Calculated properties

H interstitial close to the Ge(001)/SiO2 interface, depth of 0.4 Å in amorphous SiO2 from interface 2, 1 O neighbor(s) in charge state +1, 1 O neighbor(s) in charge state -1 | DFT (r2SCAN) (remark: one site in one model; one charge is only metastable; includes a wider rearrangement of the stack; its rebonding leaves an atom further out short of a bond; the H stays a proton, with its electrons on the stack's own atoms; its depth differs with its charge; the same calculation in HSE06 missed its lab check) | transition level above valence band of Ge (+1/-1) 0.27 eV | transition level above valence band of Ge (0/-1) -0.13 eV
rutile SnO2 (space group P42/mnm, #136), substitutional antimony on the tin site complexed with substitutional zinc on the tin site, charge +1, spin 1, about C1 symmetry, nucleus: Sn with 6 O at 2.00 to 2.16 Å, 2.16 Å from the atom with the most spin, mean of 2 alike | hybrid DFT (HSE06) (remark: the isotropic part lacks core polarization) | isotropic ¹¹⁹Sn hyperfine coupling a 66.5 MHz | axial ¹¹⁹Sn hyperfine coupling b (A∥ = a + 2b) 3.15 MHz
amorphous In-Zn oxide (In:Zn = 1:2), Zn atom (bonded to 4 O at 1.93 to 2.04 Å), defect-free, quenched sample 7 | HSE06 on r²SCAN geometries (remark: such values missed their lab check; a learned potential made the glass) | quadrupole coupling C_Q of ⁶⁷Zn -18.1 MHz
bare zinc-blende ZnS(110), C atom (bonded to O and 2 C; one of 2 alike) of intact adsorbed acetylacetone (enol), coverage 0.82 per nm² | HSE06 ΔSCF on r²SCAN+rVV10 geometries (remark: not checked against measurements; less sure, as electrons probably drifted into a level that the hole pulls down) | core-level C 1s binding-energy shift (relative to C bonded to O and 2 C in gaseous Hacac, C-O 1.25 Å, C-C 1.43 to 1.50 Å) 0.17 eV
decomposition of Co(CO)3(NO)* to Co(CO)3* + NO* on N(CH3)2-covered Co/Si-terminated CoSi(100) at 2.6 N(CH3)2/nm², 1.17 nm² of surface per periodic cell | harmonic transition-state theory on optB88-vdW//rev-vdW-DF2 (remark: the same calculation in rev-vdW-DF2 missed its lab check on clean surfaces' barriers; a pose with a barely broken bond is lower; an adsorbed state may be short-lived; it may split as it lands; the layer rearranges into a higher form than its reference, and a lower one may exist; no saddle, as the path falls straight to the products; may be too fast, as any rise to the separated fragments isn't counted) | log10 of the forward rate constant in s⁻¹ (200 °C) 13.0 | log10 of the forward rate constant in s⁻¹ (300 °C) 13.1 | log10 of the forward rate constant in s⁻¹ (400 °C) 13.1
aluminum nitride (AlN), substitutional yttrium on the aluminum site complexed with a missing aluminum atom, charge -1, spin 1, about Cs symmetry, nucleus: N with 3 Al at 1.86 to 1.88 Å, with the most spin, mean of 2 alike | r²SCAN on HSE06 geometries | quadrupole coupling eQVzz/h of ¹⁴N 4.74 MHz | net spin on the atom (in its Voronoi cell) 0.728 electrons
MoP (space group P-6m2), F migration by the interstitial mechanism, at the highest saddle for diffusion in three dimensions, F next to 1 P and 1 Mo | DFT (r2SCAN) | shortest F-P distance 1.73 Å | shortest F-Mo distance 2.05 Å | distance of F from the nearest ideal P site 1.21 Å | length of F's hop 2.27 Å
monoclinic HfO2, substitutional carbon on the oxygen site complexed with substitutional yttrium on the hafnium site, q = +2, S = 1/2, 3-fold coordinated O site with a mean Hf–O distance of 2.08 Å, approximate C1 symmetry | r²SCAN on HSE06 geometries | net spin on all the C atoms 0.54 electrons | net spin on all the Hf atoms 0.17 electrons | net spin on all the O atoms 0.29 electrons | net spin on all the Y atoms 0.00 electrons
interstitial O in amorphous In2O3, at a site where it rests at charge 0 as a peroxide ion, with O bonded to In at 2.12 Å, In at 2.20 Å, and O bonded to In at 2.17 Å, In at 2.21 Å, Fermi level at the conduction band minimum, against ½O2 | DD-PBE0 (remark: a learned potential made the glass; not checked against measurements, and a related check on crystals missed; a single hole may be bound too weakly; one site in one model; includes a lasting rearrangement of the glass) | formation energy (charge -1) 0.41 eV
the reaction HCHO* → CH2* + O* on Ru(0001) precovered with 1.9 chd per nm², 1.59 nm² cell, chd: 1,3-cyclohexadiene | optB88-vdW//rev-vdW-DF2 (remark: the same calculation in rev-vdW-DF2 missed its lab check on clean surfaces' barriers; the clean surface's cell may differ in width) | energy of the transition state less that on the clean surface, both relative to the gas 0.03 eV
Pca2₁ HfO2 with 6.25% Sc on cation sites, compensated by vacancies on 1.56% of O sites, (111) film with εxx = εyy = -2% in the film plane, one Hf30Sc2O63 SQS supercell, homogeneous reversal, former spacer layers carrying the polarization afterwards and former polar layers acting as spacers | r²SCAN+rVV10 | mean travel of the anions relative to the cations 0.576 Å | effective charge of an anion over its travel -1.95 e
clean Ge(001)-2x1, reaction SiH2Cl2(g) → SiHCl2* + H* (dissociative adsorption; SiHCl2 goes to the B atom and H to the Ge atom) at the two atoms of one dimer (bare Ge and bare B), cell cross-section 2.56 nm² parallel to the surface | r²SCAN+rVV10 (remark: the saddle covers only a later part of the step) | Si-B distance at the transition state (a bond that the reaction forms) 2.13 Å | H-Ge distance at the transition state (a bond that the reaction forms) 2.47 Å | Si-H distance at the transition state (a bond that the reaction breaks) 1.72 Å | lower bound on the transition state's imaginary frequency 362 cm-1
(10-10) face of GaN with all outermost Ga singly NH2-terminated and all outermost N singly H-terminated, reaction N-GaMe2* + N → N-GaMe(CH2)* + NH (hydrogen abstraction by a radical; following N-H* + GaMe3 → N-GaMe2* + CH4; the grafted Ga is bonded to one N and one NH2 of the surface), calculated in a cell of 0.99 square nanometers | r²SCAN+rVV10 | highest occupied level of the slab (before the step, relative to vacuum) -5.17 eV | lowest unoccupied level of the slab (before the step, relative to vacuum) -2.61 eV | change in the cell's outward dipole (at the transition state, from the surface before the step) -0.22 e Å
Ir atom inserted into amorphous SrTiO3, q = +1 e, Fermi level in mid-gap, arithmetic mean over the global-minimum sites of the cells | DFT (r2SCAN) (remark: not checked against measurements; a learned potential made the glass) | solution energy (against bulk Ir) 2.19 eV | solution energy (against a free Ir atom) -4.92 eV
interstitial H in amorphous In-Mg oxide (In:Mg = 5:1), 145-atom sample no. 1, Fermi level at the conduction band minimum, against ½H2 | HSE06 (relaxed in HSE06) (remark: a learned potential made the glass; not checked against measurements) | formation energy at the most stable site (charge +1) -1.40 eV | formation energy at the most stable site (charge -1, counting only the hydride at -1) 0.93 eV | formation energy at the most stable site (charge -1, as a hydroxyl beside two trapped electrons) 0.18 eV
La2Si2O7 in non-crystalline form, one H2O molecule, single-cell bottleneck, center-to-nearest-atom distance 1.57 Å in the pristine glass, closest approach 1.39 Å between H and O | transition-state theory on r²SCAN+rVV10 (remark: not checked against measurements; a learned potential made the glass; bonds of the glass change; for the intact gas, which may also react with the glass; what the saddle joins is unconfirmed; the barrier is only a lower bound for its path; a lower path may be missing; uncertain by an order of magnitude or more; a real film may be far more permeable) | log10 of the permeability in mol/(m s Pa) (that cell's, dilute gas, 200 °C) -24.2 | log10 of the permeability in mol/(m s Pa) (that cell's, dilute gas, 400 °C) -21.8 | log10 of the permeability in mol/(m s Pa) (that cell's, dilute gas, 900 °C) -19.2